First-principles data

With HSE06+D3(BJ), we obtain for S_O near the interface of monolayer MoS₂ capped with amorphous HfO₂ (1.4 Å into the amorphous HfO2 from interface 2, at a site bonded to 3 Hf) (remark: one site in one model; a metastable level; a nearby site is lower; a lower state of another sort isn't counted; includes a wider rearrangement of the stack; this method missed its lab check) a vertical charge transition level (+3 → +2, at the charge-+3 geometry) above the valence band edge of monolayer MoS₂ of 1.16 eV, an E_rel (q: +3 → +2, after the vertical transition) of 0.86 eV and a mass-weighted displacement ΔQ between charge states +3 and +2 of 4.5 amu^½ Å.